Calculated properties

Crystal & Symmetry & Case & Theory & Mössbauer quadrupole splitting of iridium [mm/s] & Main component Vzz of the EFG tensor at Ir [×10²¹ V/m²] & EFG asymmetry (Ir) \\
\hline
La3Ir2Cu2Si4 & Immm & 193Ir nuclear gamma resonance (NGR) spectrum & r2SCAN & -0.83 & -5.26 & 0.33 \\
Cu2IrO6 & Pnnm & 193Ir nuclear gamma resonance (NGR) spectrum & r2SCAN & -2.21 & -14.3 & 0.19 \\